First-principles data

Formula & System & Functional & Remark & Result \\
\hline
amorphous MoO3, OH coverage 4.1 nm⁻² (native MoOx model) & reaction O-H* + MoCl5 → O-MoCl4* + HCl at a full inhibitor layer of (dimethylamino)trimethylsilane (bound by SiMe3(NMe2) + H* → SiC3H9* + C2H7N; 2.7 per nm²), 1.46 nm² supercell, gas pressure 10 Pa & transition-state theory on r2SCAN+rVV10 & not checked against measurements; a product has no bond to the surface, and might desorb; a surface atom is drawn up, over an unknown barrier; an electron may have moved between the precursor and the surface; from a constrained structure, not a true saddle; its electronic state is in doubt; may be too low, as electrons probably enter the slab's coarsely sampled conduction band; one patch of a glass that a learned potential made; the true top may be higher; with estimated vibrations & log10 of the net rate per site in s⁻¹, ignoring competing reactions (250 °C) 3.1; log10 of the net rate per site in s⁻¹, ignoring competing reactions (400 °C) 2.3; log10 of the net rate per site in s⁻¹, ignoring competing reactions (550 °C) 1.9 \\
bare TiN(100) & reaction [C6H5N]H* + AlH3(NMe3) → [C6H5N]AlH2(NMe3)* + H2 (AlH3(NMe3) = trihydrido(trimethylamine)aluminium) at a full inhibitor layer of aniline (bound by aniline → C6H6N* + ½ H2; 4.5 per nm²), 1.78 nm² cell, gas at 10 Pa & transition-state theory on optB88-vdW//r2SCAN+rVV10 & not checked against measurements; its electronic state is in doubt; with estimated vibrations & log10 of the net rate per site in s⁻¹, ignoring competing reactions (150 °C) -22.0; log10 of the net rate per site in s⁻¹, ignoring competing reactions (250 °C) -17.7; log10 of the net rate per site in s⁻¹, ignoring competing reactions (350 °C) -14.8 \\
clean a-HfO2 surface & reaction Hf(NMe2)4 → Hf(NMe2)3* + NMe2* (Hf(NMe2)4 = tetrakis(dimethylamido)hafnium) at a full inhibitor layer of butanethiol (bound by BuSH → C4H9S* + H*; 0.8 per nm²), 1.19 nm² supercell, gas pressure 10 Pa & transition-state theory on HSE06-D3(BJ)//r2SCAN+rVV10 & not checked against measurements; an unconfirmed saddle; one patch of a glass that a learned potential made; the product can fall back, so it assumes a further step that takes 1 s; with estimated vibrations & log10 of the net rate per site in s⁻¹, ignoring competing reactions (150 °C) -10.1; log10 of the net rate per site in s⁻¹, ignoring competing reactions (250 °C) -8.1; log10 of the net rate per site in s⁻¹, ignoring competing reactions (350 °C) -6.7 \\
bare Cu(111) slab & reaction Ru(tmm)(CO)3 → Ru(tmm)(CO)2* + CO* (Ru(tmm)(CO)3 = tricarbonyl(trimethylenemethane)ruthenium) at a full inhibitor layer of octylphosphonic acid (bound by OctPO3H2 → PC8H18O3* + ½ H2; 5.4 per nm²), 1.48 nm² supercell, gas pressure 10 Pa & transition-state theory on optB88-vdW//r2SCAN+rVV10 & not checked against measurements; a surface atom is drawn up, over an unknown barrier; from a constrained structure, not a true saddle; the final products' energy is unknown; the inhibitors move aside, over an unknown barrier; with estimated vibrations & log10 of the net rate per site in s⁻¹, ignoring competing reactions (150 °C) -73.0; log10 of the net rate per site in s⁻¹, ignoring competing reactions (250 °C) -59.3; log10 of the net rate per site in s⁻¹, ignoring competing reactions (350 °C) -49.9 \\
model Ru native oxide: disordered RuO2 overlayer on Ru(0001), 3.8 OH per nm² & reaction AlMe2(OiPr) → C5H12AlO* + H* (by C-H scission; AlMe2(OiPr) = isopropoxodimethylaluminium), 1.57 nm² supercell, gas pressure 10 Pa & transition-state theory on rev-vdW-DF2//r2SCAN+rVV10 & this method missed its lab check on sticking probabilities; a by-product's leaving isn't counted; a lower, reacted state exists; a structure isn't fully relaxed; its electronic state is in doubt; one patch of a glass that a learned potential made; other bonds change too; the adsorbed molecule has a nearly broken bond; the product can fall back, so it assumes a further step that takes 1 s; the reference surface relaxed to a lower form; with estimated vibrations & log10 of the net rate per site in s⁻¹, ignoring competing reactions (150 °C) -11.0; log10 of the net rate per site in s⁻¹, ignoring competing reactions (250 °C) -6.4; log10 of the net rate per site in s⁻¹, ignoring competing reactions (350 °C) -4.0; log10 of the net rate per site in s⁻¹, ignoring competing reactions (450 °C) -3.4 \\
amorphous Al2O3 with 7.2 OH per nm² & reaction O-[C5H10F3Si]* + MoO2Cl2 → O-MoO2Cl* + [C5H10F3Si]Cl at a full inhibitor layer of (dimethylamino)dimethyl(3,3,3-trifluoropropyl)silane (bound by SiMe2(C2H4CF3)(NMe2) + H* → SiC5H10F3* + C2H7N; 1.8 per nm²), less one molecule per cell,, 1.11 nm² cell, gas at 10 Pa & transition-state theory on ωB97M-V//r2SCAN+rVV10 & not checked against measurements; one patch of a glass that a learned potential made; the slab has a lower form; with estimated vibrations & log10 of the net rate per site in s⁻¹, ignoring competing reactions (250 °C) -2.9; log10 of the net rate per site in s⁻¹, ignoring competing reactions (400 °C) -2.0; log10 of the net rate per site in s⁻¹, ignoring competing reactions (550 °C) -1.7 \\
bare Mo(110) & reaction MoF6 → MoF4* + F* + F* at a full inhibitor layer of butanethiol (bound by BuSH → C4H9S* + ½ H2; 5.9 per nm²), 1.54 nm² cell, gas at 10 Pa & transition-state theory on optB88-vdW//r2SCAN+rVV10 & not checked against measurements; each molecule is taken to wait as the bound ion; from a constrained structure, not a true saddle; the adsorbed precursor is ionized, so this holds only at about one per cell; the inhibitors move aside, over an unknown barrier; the product can fall back, so it assumes a further step that takes 1 s; the top may be a constrained point on the way into the layer; with estimated vibrations & log10 of the net rate per site in s⁻¹, ignoring competing reactions (250 °C) -4.5; log10 of the net rate per site in s⁻¹, ignoring competing reactions (400 °C) -4.3; log10 of the net rate per site in s⁻¹, ignoring competing reactions (550 °C) -5.7 \\
amorphous TiO2 with 4.1 OH per nm², carrying the product of O-H* + Mo(MeCp)(CO)2(NO) → O-Mo(CO)2(NO)* + MeCpH & reaction Mo(CO)2(NO)* + H2 → MoH(CO)2(NO)* + H* (with that H on an atom that held the fragment), 1.46 nm² supercell, gas pressure 10 Pa & transition-state theory on optB88-vdW//r2SCAN+rVV10 & not checked against measurements; one patch of a glass that a learned potential made; the product can fall back, so it assumes a further step that takes 1 s; with estimated vibrations & log10 of the net rate per site in s⁻¹, ignoring competing reactions (150 °C) -9.8; log10 of the net rate per site in s⁻¹, ignoring competing reactions (250 °C) -9.9; log10 of the net rate per site in s⁻¹, ignoring competing reactions (350 °C) -10.0; log10 of the net rate per site in s⁻¹, ignoring competing reactions (450 °C) -10.1 \\